Calculated properties

4H-SiC(0001):H (1 H per top Si), etch step (*C)3Si• + CF3I(g) → (*C)3SiI + CF3(g) (the dangling bond taking I from CF3I), simulation cell of 0.98 nm² / rev-vdW-DF2//r²SCAN+rVV10 (remark: r2SCAN+rVV10 missed its lab check on barriers; no saddle was found; on the hexagonally stacked one of this polytype's two terraces; semilocal DFT tends to lower or remove radicals' barriers) / maximum energy increase from any state to any later state along the reaction path, counting desorption 0.10 eV